Simulation summary

| Crystal | Case | Functional | Ga-Cl distance (bond that the reaction forms) [Å] | Ga-Cl Mayer bond order (bond that the reaction forms) |
|---|---|---|---|---|
| association complex formed by MoO2Cl2 and Ga(CH3)3 in the gas phase before they exchange ligands to yield MoO2(CH3)Cl and Ga(CH3)2Cl | singlet | ωB97X-D3(BJ) | 4.10 | 0.00 |